First-principles data

formula; theory; V-L bond length in the reactant (L = leaving ligand, bound through C) [Å]; cumulative Wiberg-Mayer bond order of the leaving ligand to the remaining fragment; relaxed force constant of the cleaved bond, before cleavage [N/m]; Bader fragment charge of the leaving ligand before dissociation [e]; vertical electronic dissociation energy (unrelaxed fragments) [kJ mol⁻¹]
gas-phase reaction V(CF3)Cl3 → VCl3 + CF3; PBE0-D3(BJ); 2.065; 0.76; 198; -0.37; 169
gas-phase reaction V(iPr)Cl3 → VCl3 + iPr; PBE0-D3(BJ); 1.973; 0.90; 183; -0.15; 200
the gas-phase reaction V(CF3)4 → V(CF3)3 + CF3; PBE0-D3(BJ); 2.020; 0.66; 239; -0.44; 248
gas-phase reaction V(vinyl)Cl3 → VCl3 + vinyl; PBE0-D3(BJ); 1.957; 0.95; 246; -0.26; 243
gas-phase reaction VMe4 → VMe3 + Me; PBE0-D3(BJ); 2.007; 0.90; 205; -0.43; 271